At the PBEsol level, a neutral W interstitial in NbWSSe3 in P3m1 (24-atom cell, from the pure elements) (remark: doubtful: it includes the strain energy of another functional's geometry) shows an E_form of 1.86 eV.

According to PBE, a neutral Ta antisite on the W site (TaW) in TaW in #65 (in the tungsten-rich limit, using a cell of 32 atoms) has an E_form of 0.21 eV.